Cu6NbVSe8 [P-42m]
functional: DFT-r2SCAN
high-frequency relative permittivity: 7.33
ε_ion: 0.34
index of refraction: 2.71
birefringence Δn: 0.004
normal-incidence reflectivity from ε_∞: 0.212
electronic polarisability: 57.6 Å³ per formula unit